r²SCAN predicts that the (111) surface of L12 Ni3Sn in Pm-3m has a ΔE_ads of undissociated H2S at the r²SCAN level of -0.45 eV. r²SCAN gives Y3ScO6 in Ibca a formation enthalpy of -3.8 eV/atom. r²SCAN gives the (001) surface of Rb4La4Ta6ReSbO28 in Cm (remark: may be polar) a surface energy γ of 0.9 J/m^2. r2SCAN+rVV10 gives SrAgTeF in P4/nmm a computed band gap of 1.9 eV. r²SCAN gives K4BaSrO4 in P-3m1 a density of 3.58 g cm⁻³, a formation energy with respect to competing phases of 76 meV/atom and an E_coh of 3.63 eV/atom. r²SCAN predicts that Sr8Ca7CuO16 in P1 (remark: the magnetic order is undecided) has a total magnetic moment per atom of 0.0 μB per atom. HSE06+D3 gives CsMo6O16F5 in C2 a cell volume per atom of 15 Å^3/atom. r2SCAN+rVV10 gives Al4Ge3Sb4SiO24 in Pmm2 a formation enthalpy of -2.3 eV/atom. r2SCAN+rVV10 gives LuCoScSbI2 in R3m a total magnetic moment per atom of 0.0 μB per atom. r²SCAN predicts that LiRuO3 in C2/m has a formation enthalpy of -1.5 eV/atom. r²SCAN gives Fe4Ni5 in C2/m a total magnetic moment per atom of 1.7 μB per atom. r²SCAN gives Hf9SbTe17 in P3m1 a cell volume per atom of 32 Å^3/atom. r²SCAN gives Pt2AlO6 in P42/mnm a cell volume per atom of 10 Å^3/atom. r²SCAN predicts that a dilute Tm impurity in TmMg7B16 in P6/mmm has a dissolution energy of the dopant of -1.75 eV, a dopant ΔH_sol at saturation of 0.66 eV, a ΔV per solute atom of 6.7 Å3 and an Eb (solute–vacancy) of 0.01 eV. r²SCAN gives the (10-10) Mn4GaAlC2 surface in P-6m2 a surface energy γ of 1.6 J/m^2. r²SCAN predicts that NiPt2B in Pnma has a rigidity modulus of 70 GPa and a Young's modulus of 191 GPa.